cadmium iron vanadium oxide CdFe$_4$V$_2$O$_{12}$ (Cmce) / r2SCAN+U / largest atomic magnetic moment: 3.80 μ_B / saturation magnetization: 0.00 T / energy gain of the FM state over the most stable alternative spin configuration: -227 meV per magnetic atom
chromium tin fluoride CrSnF$_7$ (C2/c) / r2SCAN+U+rVV10 / largest atomic magnetic moment: 2.40 μ_B / saturation magnetization: 0.00 T / energy gain of the FM state over the most stable alternative spin configuration: -14 meV per magnetic atom